| Crystal | Case | Theory | Remark | log10(uptake rate on bare Si / uptake rate on Si3N4) at 400 °C (lower bound) | log10(uptake rate on bare Si / uptake rate on Si3N4) at 500 °C (lower bound) | log10(uptake rate on bare Si / uptake rate on Si3N4) at 600 °C (lower bound) | Upper-bound log10 relative uptake rate on clean, unpassivated Si with respect to Si3N4 at 400 °C | Upper-bound log10 relative uptake rate on clean, unpassivated Si with respect to Si3N4 at 500 °C | Upper-bound log10 relative uptake rate on clean, unpassivated Si with respect to Si3N4 at 600 °C |
|---|---|---|---|---|---|---|---|---|---|
| bare Si(100), with buckled dimers (p(2×2)) versus amorphous Si3N4 with 4.3 NH2 and 4.3 NH per nm² | initial uptake of B2H6 with no inhibitor, precursor partial pressure 10 Pa | transition-state theory on HSE06-D3(BJ)//r2SCAN+rVV10 (no better than guessing on published processes) | r2SCAN+rVV10 missed its lab check on sticking probabilities; first steps on ideal surfaces, not a film's selectivity; one patch of a glass that a learned potential made; the limits are for a further step that takes 1 s or no time; the slab has a lower form; this approach missed its lab check on selectivity; uptake on bare Si may be too low | -0.7 | -2.2 | -3.4 | 8.7 | 9.3 | 9.7 |